In experiments on Al2O3 (amorphous), the electron affinity is 3 eV. PW91 gives the (0001) surface of α-aluminum oxide in R-3c, #167 (4.4 Å thin film) an electron affinity of 2.26 eV. DFT (PBE) predicts that the (001) surface of AuBe in P213 (9.3 Å film) (remark: doubtful: it includes the strain energy of another functional's geometry) has a surface energy of 1.35 J/m2. DFT (PBEsol) predicts that the (111) surface of L12 AuCu3 (10.7 Å thin film) has a work function of 5.02 eV. r2SCAN meta-GGA predicts that Fe3CoNi2 in Pmmm, #47 has a density of states within about 0.4 eV of the Fermi level of 0.785 states/eV per atom, a spin polarisation near the Fermi level of -65.12 % and a largest spin moment on one atom of 2.956 μB. As measured, SiO2 (amorphous) has an electron affinity of 0.9 eV (298 K). DFT (PBE) predicts that the (0001) surface of α-quartz SiO2 in P3221 (11.0 Å film) has an electron affinity of 4.78 eV. r2SCAN meta-GGA predicts that a (10-10) film of MgCd2Zn3O6 (about 10 Å thick ({11-20} on the underlying hexagonal axes)) has an ionization energy of 5.96 eV. DFT (PBE) gives the point defect Zn_{Si} in tungsten disilicide in Immm, #71 (-0.5% biaxial strain in the (100) plane, 1/18 doping) (remark: doubtful: it includes the strain energy of another functional's geometry) a substitution energy of 0.86 eV. AM05 predicts that the (10-10) surface of BaMg2 in P63/mmc (5.6 Å film) (remark: doubtful) has a density of states within about 0.2 eV of the Fermi level of 0.788 states/eV per atom. DFT (PBEsol) predicts that the (11-20) surface of KNbS2 in P63/mmc (6.8 Å film) has an ionization energy of 2.59 eV. PET-OMAD-S (machine-learned potential) predicts that Au2CuSn3 in R-3c, #167 (remark: without LO-TO splitting) has a top optical phonon of 206 cm-1. DFT (PBEsol) gives In substituting for Ge in antifluorite Mg2Ge in Fm-3m (1 in 16) a substitution energy of 1.14 eV. DFT (PBE) gives ScCu3 in I4/mmm, #139 a volume of 14.4 Å³/atom.